We ran HSE on the (110) RuB surface [I41md] (5.0 Å thick film) and found that its work function is 4.7 eV.
When a neutral S-on-W antisite (next to 6 Se) in W3MoS2Se6 [Cm] (24-atom cell) is calculated with r2SCAN+D3(BJ), the mean outward relaxation of the nearest neighbours around the defect is 0.046 angstrom and the largest displacement of a host atom is 0.111 angstrom.
We ran LMBJ on a neutral Te vacancy (site 3 of 3) in Cd2Hg2STe3 [P1] (32-atom cell) and found that its calculated largest spacing between adjacent energy levels near the Fermi level is 1.299 eV and its calculated occupied-unoccupied gap is 1.299 eV.
We ran r²SCAN on the (100) Zr6MoRh surface [I4/mmm] (9.3 Å thick film) and found that its γ_surf is 1.6 J m⁻².
When Al substituting for Ga in Ca3Pt4Ga4 [I-42m] (1 in 12) is calculated with HSE, the energy of substitution is -0.3 eV.
When the (10-10) Hf3Zr3GaBi2 surface [P-62m] (13.2 Å thick film) is calculated with r²SCAN, the electronic density of states near the Fermi level (within about 0.2 eV) is 0.909 states/eV per atom.
We ran r²SCAN on Zr3W2 [Fmmm] and found that its electronic density of states near the Fermi level (within about 0.4 eV) is 1.319 states/eV per atom.
When a neutral Mn-on-S antisite (MnS) in MnS2O6F2 [P-3] (33-atom cell, chemical potentials of the pure elements) is calculated with HSE (remark: doubtful: it includes the strain energy of another functional's geometry), the energy of formation is 3.4 eV.
We ran HSE on the (11-20) surface of BaGaGeH [P3m1] (10.8 Å film) and found that its conduction band minimum below the vacuum level is 2.9 eV.
When the (100) SrPd2Sb surface [Pnma] (3.9 Å thick film) is calculated with GGA-PBEsol, the γ_surf is 1.0 J m⁻².
When As on the Si site (AsSi) in MgLaPdSi2 [I-4m2] (1 out of 10) is calculated with HSE, the energy of substitution is -0.7 eV.
When Mn on the Nb site (MnNb) in Nb2CuC MAX phase (1 out of 16) is calculated with SOGGA, the electronic density of states near the Fermi level (within about 0.4 eV) is 0.650 states/eV per atom.
When Au8Ag [I4/mmm] is calculated with EAM (force field) (remark: without LO-TO splitting), the maximum zone-center phonon frequency (no LO-TO splitting) is 135 cm⁻¹.
We ran HSE on Bi on the Se site (BiSe) (site 2 of 4) in a sheet of WMo2Se4Te2 (1 out of 12) (remark: doubtful) and found that its conduction band minimum below the vacuum level is 5.1 eV.
When Nb on the Zn site (NbZn) in cubic ZnO2 (1 out of 8) is calculated with r2SCANh, the calculated occupied-unoccupied gap is 1.533 eV, the total spin magnetic moment of the cell is 3 μB and the max. atomic spin moment ms is 0.783 μB.
When the (010) surface of Mg3HfTi2N6 [C2/m] (13.8 Å film) is calculated with HSEsol, the calculated Eg is 1.7 eV.
When EuCd2Sb2 [P-3m1] is calculated with r²SCAN, the electronic density of states near the Fermi level (within about 0.2 eV) is 0.362 states/eV per atom, the spin polarization around the Fermi energy is 93.60 % and the max. atomic spin moment ms is 6.571 μB.
When a thin (110)-oriented layer of Rb2MnCu2Te4 (approximately 8 Å thick, indexed in the ordered unit cell, with S on the outermost Te sites) is calculated with HSE, the calculated Eg is 0.0 eV.
We ran r²SCAN on the neutral P self-interstitial (P_{i}) in In2Al2N3P [Pm] (32-atom host supercell) and found that its largest displacement of a host atom is 1.176 angstrom.
When the (110) MoMnIrSi surface [F-43m] (6.3 Å thick film) is calculated with vdW-DF (remark: doubtful: it includes the strain energy of another functional's geometry), the γ_surf is 2.1 J m⁻².
We ran r2SCAN+rVV10 on a neutral missing La atom (VLa) in LaYPd2 [P4/mmm] (32-atom cell, chemical potentials of the pure elements) (remark: doubtful) and found that its energy of formation is 1.3 eV.
When ordered Cd0.1Hg0.3Zn0.6S [Pm] is calculated with GGA-PBEsol, the avg. distance from Hg to its 4 NNs is 2.509 angstrom and the avg. distance from Cd to its 4 NNs is 2.489 angstrom.
When the (010) In4HgSe3 surface [Pmn21] (8.0 Å thick film) is calculated with HSE, the calculated lowest direct bandgap is 0.834 eV.
When the (110) surface of VWGe4 [P4/mmm] (4.6 Å film) is calculated with r²SCAN, the mean nearest-neighbor separation is 2.611 angstrom, the slab thickness d between the centres of the outermost atoms is 2.956 angstrom and the shortest interatomic distance d_min is 2.604 angstrom.